Computed values

r2SCAN+U gives Rb2FeO4 in Pnma, #62 (remark: the magnetic order is undecided) a net spin moment of 0.00 μB per atom.
band alignment in G0W0 (on r2SCAN's bands) predicts that Li3SbTe3(210) in Pna2_1, #33 (remark: a learned potential puts a cut that couldn't be used 0.07 J/m² lower) has an E_vac − E_VBM at the G0W0 level of 6.03 eV and a one-shot GW electron affinity at the most stable facet of 3.47 eV.
RPA, on RPBE's structures gives the (010) surface of Ni3Ga2Al in Cmmm (sites: 2) a CO adsorption energy E_ads calculated within the random-phase approximation (RPA) of -0.72 eV.
r2SCAN+rVV10 gives CsLaThGeS2(01-13) in P3m1, #156 an E_surf of 0.64 J/m^2.